We ran DFT-r2SCAN on CuSrSb (space group P6_3/mmc, no. 194) and found that its adsorption energy of H by r2SCAN is -0.967 eV.
When a (110)-oriented surface of B2 ZnCu is calculated with DFT-r2SCAN, the adsorption energy of H by r2SCAN is -0.207 eV.
We ran DFT-r2SCAN on a (0001)-oriented surface of Pt3Ru2 (space group R-3m, no. 166) and found that its adsorption energy of H by r2SCAN is -0.50 eV, its adsorption energy of S by r2SCAN is -1.564 eV and its adsorption energy of H less that of S by r2SCAN is 1.07 eV.
We ran DFT-r2SCAN on the (210) surface of TaNiGe (space group Pnma) and found that its adsorption energy of H by r2SCAN is -0.85 eV, its adsorption energy of N by r2SCAN is -1.07 eV and its adsorption energy of H less that of N by r2SCAN is 0.22 eV.